CoRu₂ in No. 194, same cell size and shape as Fe₂Co by r²SCAN → calculated band gap 0.00 eV
Ag2HgGeSe2Te2 in Fmm2, +3% uniaxial strain along [100], other dimensions held by r2SCAN+D3(BJ)-ATM → calculated band gap 0.00 eV
F₄Tl₂Zn in No. 139 by r²SCAN → mean electron mass 0.46 m_e
Hg₃SSeTe₂Zn in No. 8 by GGA-PBEsol → bulk modulus 50 GPa
SnPb3Se3Te in R3m by r²SCAN (remark: without LO-TO splitting) → top optical phonon 159 cm-1
Ni₂PdSc₉ in No. 71 by LDA (remark: doubtful: it includes the strain energy of another functional's geometry) → energy of formation -0.28 eV/atom
Cd₃MgTe₅Zn in No. 1 by GGA-PBEsol → density 5.417 g/cm³, mean distance to the nearest neighbour 2.715 Å, lattice constant a 6.398 Å, lattice constant b 7.819 Å, lattice constant c 7.834 Å, mean distance from Zn to its 4 nearest neighbours 2.637 Å
Fe₆GeZn in No. 123, biaxial ε∥ = -0.8%, (001) plane by r²SCAN (remark: without LO-TO splitting) → top optical phonon 311 cm-1